Calculated properties

1. LiVF6 in C2/m, +2.4% uniaxial strain along [001], other dimensions held: r2SCAN meta-GGA static dielectric constant 7.5